Calculated properties

r²SCAN+rVV10 run on IrPdPt [P4/nmm] finished: E_form = -0.01 eV per atom
PBEsol run on TiNbRu₄Ga₂ [P4/mmm] finished: D_calc = 10.12 g cm⁻³, energy above the convex hull of competing phases = -11 meV per atom, density of states at the Fermi energy = 0.60 per eV per atom
HSE06+D3 run on PTeI [R3m] finished: high-frequency dielectric constant ε_∞ = 17.57, lowest zone-center optical phonon frequency = 86 cm-1, max. Gamma-point phonon frequency (incl. LO/TO splitting) = 345 cm-1
r2SCAN run on CuRhTe₂ [P3̄m1] finished: compression modulus = 99 GPa
r2SCAN run on Sc₃SeS₃ [Cm] finished: magnetic moment per atom = 0.00 μB per atom
r2SCAN run on W₇N [I4/m], (3 1 0) surface finished: surface energy σ = 3.01 J/m^2
r²SCAN+rVV10 run on CsYP₂Se₆ [P312] finished: computed E_g^dir = 2.77 eV
r2SCAN run on Ni4GeSi7 [P-43m] finished: D_calc = 5.25 g cm⁻³, energy above the convex hull of competing phases = 37 meV per atom, cohesive energy = 4.90 eV per atom, density of states at the Fermi energy = 0.29 per eV per atom